Formula  System  Functional  Remark  Segregation energy at the most stable site, relative to a substitutional site in bulk Ru (negative = favorable segregation) [eV]
Cl at the (11-22)[1-100] symmetric tilt grain boundary of hcp Ru  A = 0.95 nm² per solute  RPBE  the same calculation in r2SCAN missed its lab check  -0.81